DFT results

At the r²SCAN+rVV10 level, a hexagonal C(0001)/rhombohedral CaUO4(01-12) junction (remark: this method failed a lab check: work of separation) shows a work of separation of 0.338 J/m².
At the HSE06 with r²SCAN's spin-orbit shift level, LaOCl/ZrSeS bilayer shows a computed lower sheet's gap of 1.38 eV and a computed upper sheet's gap of 5.90 eV.